{"formula": "GaBr2I", "sg": "C2/m", "xc": "rVV10", "CBM effective mass [m0]": 0.48}
{"formula": "Be3CdSe2Te2", "sg": "Fmm2", "xc": "SG4", "CBM effective mass [m0]": 0.35}
{"formula": "Pb4MgS5", "sg": "R-3m", "xc": "DFT-LDA", "remark": "doubtful: the gap is so narrow that the bands may be inverted", "CBM effective mass [m0]": 0.25}
{"formula": "MgCdZnO3", "sg": "P63mc", "xc": "r²SCAN", "CBM effective mass [m0]": 0.22}
{"formula": "Hf2N2S", "sg": "P63/mmc", "xc": "mTASK", "CBM effective mass [m0]": 0.42}
{"formula": "Zn2Cd3SSe4", "sg": "Imm2", "xc": "WC", "CBM effective mass [m0]": 0.07}
{"formula": "TiTeHI", "sg": "R3m", "xc": "r2SCAN+D3(BJ)", "CBM effective mass [m0]": 0.88}
{"formula": "Cs2CaH2F2", "sg": "I4/mmm", "xc": "HSE", "CBM effective mass [m0]": 0.59}